## SrIn (space group Cmcm)
DFT-PBEsol results
formation energy per atom: -0.46 eV atom⁻¹

## Ti6MgS2 (space group P-62m)
rMS-RPBEl results
remark: doubtful: it includes the strain energy of another functional's geometry
formation energy per atom: -0.41 eV atom⁻¹

## C8H8N18O8 (space group P-1), +2% biaxial strain in the (001) plane
r2SCAN+D3(BJ) results
mh* (harmonic average over directions): 5.228 m0
E_strain: 0.855 meV per atom
average in-plane stress (σxx + σyy)/2 (tensile > 0): 0.653 GPa

## NbMoCu2Al4 (space group C222)
v2-sregTM results
calculated energy gap: 0.00 eV